Computed values

Task: estimate the HSE result for Zr5Sn3P (space group P63/mcm, #193) (r2SCAN-relaxed structure).
Answer: ballistic conductance per unit area across the (0001) plane 0.360 ×10¹⁵ S/m², ballistic conductance per unit area across the (10-10) plane 0.249 ×10¹⁵ S/m², ballistic conductance per unit area across the (11-20) plane 0.253 ×10¹⁵ S/m² and ballistic conductance per unit area across the (10-11) plane 0.336 ×10¹⁵ S/m²